First-principles data

We ran r²SCAN+U+rVV10 on CsTl$_2$MoBr$_6$ (space group P2$_1$/c, no. 14) and found that its width of the fully spin-polarized energy window below the VBM is 0.40 eV and its onset of opposite-spin states above the bottom of the conduction band is 0.54 eV.

We ran r²SCAN+rVV10 on PuIBrF (space group R3m) and found that its width of the fully spin-polarized energy window below the VBM is 1.02 eV and its onset of opposite-spin states above the bottom of the conduction band is 1.53 eV.